Within r2SCAN, hafnium dioxide [P21/c, #14] (baddeleyite structure, axes a < b < c, β = 100°, in shear on (011) along [100], other stresses relaxed) is found to have a length of the most stretched Hf–O bond at 0% shear strain of 2.239 Å, a length of the most stretched Hf–O bond at 1.4% shear strain of 2.258 Å, a length of the most stretched Hf–O bond at 3.5% shear strain of 2.283 Å, a length of the most stretched Hf–O bond at 7% shear strain of 2.335 Å, a length of the most stretched Hf–O bond at 8.8% shear strain of 2.373 Å and a length of the most stretched Hf–O bond at 10.5% shear strain of 2.412 Å.